Simulation summary

crystal  case  functional  remark  stable charge state at the a-Si3N4 VBM [e]  q at EF = E_CBM of amorphous Si3N4 [e]
N vacancy with added O near the interface of SiO2 on Si3N4  z = 1.1 Å into amorphous SiO2, with z = 0 at interface 1  HISS  one site in one model; shallow levels aren't counted  1  -1